{"compound": "Na4O8SSe", "space_group": "F222", "method": "PBEsol+D3(BJ)", "remark": "doubtful: it includes the strain energy of another functional's geometry", "ΔH_mix relative to Na2SeO4 (Fddd) and Na2SO4 (Fddd) [meV per atom]": 3.337}